{"compound": "Zr3In2Al", "space_group": "P4/mmm", "method": "r²SCAN", "density of states within about 0.4 eV of the Fermi level [states/eV per atom]": 0.628}
{"compound": "Ga2PdY2", "space_group": "C2/m", "system": "(010)-oriented surface, 6.4-Å-thick slab", "method": "BEEF-vdW", "work function [eV]": 3.9}
{"compound": "PdRu6Nb5", "space_group": "Immm", "system": "(010)-oriented surface, 10.1-Å-thick slab", "method": "HSE", "computed band gap [eV]": 0.0}
{"compound": "scheelite-type BaMoO4", "space_group": "I41/a", "method": "HSE06+BSE", "binding energy of the lowest direct exciton [eV]": 2.053, "energy of the lowest bright exciton [eV]": 3.975, "refractive index at 589 nm with excitons": 1.939}
{"compound": "Ni2ZrLaGe2", "space_group": "P-3m1", "method": "vdW-DF-C09", "remark": "doubtful: it includes the strain energy of another functional's geometry", "energy of formation [eV/atom]": -0.8}
{"compound": "Pt3Rh", "space_group": "R-3m", "system": "(11-20)-oriented surface, 4.1-Å-thick slab", "method": "GGA-PBEsol", "work function [eV]": 5.3}
{"compound": "CoAg2Al2", "space_group": "I4mm", "system": "(110) surface, 14.6 Å film", "method": "r²SCAN", "net moment [μB/atom]": 0.2}
{"compound": "MgPd2Cu", "space_group": "I4/mmm", "method": "r²SCAN", "lattice constant a [Å]": 4.242, "lattice constant c [Å]": 12.63}
{"compound": "Sc4Y", "space_group": "I4/mmm", "method": "rMS-RPBEl", "density of states within about 0.2 eV of the Fermi level [states/eV per atom]": 1.957}
{"compound": "Rh2CaGeP", "space_group": "I4mm", "method": "GGA-PBEsol", "bulk modulus [GPa]": 129}
{"compound": "MoNb2Ta5C8", "space_group": "C2/m", "system": "Bi on the Ta site (site 1 of 4), 1 in every 10 substituted", "method": "MVS", "density of states within about 0.4 eV of the Fermi level [states/eV per atom]": 0.331}
{"compound": "NbMo3", "space_group": "Fm-3m", "method": "r²SCAN", "volume [Å³/atom]": 16}
{"compound": "hexagonal TiB2", "system": "Br on the B site, 1 in every 16 substituted", "method": "PBEsol+DMFT", "largest lasting moment of a d shell in the paramagnet [μB]": 0.085, "largest instantaneous moment of a d shell [μB]": 1.580}
{"compound": "BiCoTlCl6", "space_group": "P312", "method": "HSE", "computed band gap [eV]": 4.0}
{"compound": "K5H3F2", "space_group": "C2/m", "method": "SevenNet-l3i5 (machine-learned potential)", "volume [Å³/atom]": 21}
{"compound": "Ru3V", "space_group": "P6_3/mmc", "system": "(10-10)-oriented surface, 9.3-Å-thick slab", "method": "r²SCAN", "work function [eV]": 4.6}
{"compound": "Ag3SbS2Se2", "space_group": "C2", "system": "O on the S site, 1 in every 8 substituted", "method": "HSE", "computed gap between filled and empty levels [eV]": 1.008}
{"compound": "V2Nb3N5", "space_group": "P-6m2", "system": "P on the N site (next to 3 Nb and 3 V), 1 in every 20 substituted", "method": "r2SCAN+D3(BJ)", "substitution energy [eV]": 3.0}
{"compound": "In6PAs5", "space_group": "R3", "system": "O on the As site (site 2 of 3), 1 in every 20 substituted", "method": "HSE", "remark": "doubtful", "net spin moment of the cell [μB]": 1}
{"compound": "ZrHf4C5", "space_group": "I4/m", "system": "(110)-oriented surface, 20.7-Å-thick slab", "method": "SG4", "density of states within about 0.2 eV of the Fermi level [states/eV per atom]": 0.131}
{"compound": "CrNb4N5", "space_group": "I4/m", "system": "(001)-oriented surface, 4.3-Å-thick slab", "method": "PBEsol+DMFT", "computed band gap [eV]": 0.0}
{"compound": "CrOCl", "space_group": "Pmmn", "method": "rev-vdW-DF2", "energy of formation [eV/atom]": -1.7, "observed": "formation enthalpy = -139 kcal/mol"}
{"compound": "BiSr3O6", "space_group": "R-3", "system": "neutral Sr antisite on the Bi site (site 2 of 2), 40-atom supercell", "method": "TASK", "density of states within about 0.4 eV of the Fermi level [states/eV per atom]": 1.154}
{"compound": "Ni4CeMg", "space_group": "F-43m", "method": "r²SCAN", "remark": "doubtful: the moment doesn't fit the electron count, so bands are partly filled on this k-mesh", "largest spin moment on one atom [μB]": 0.118}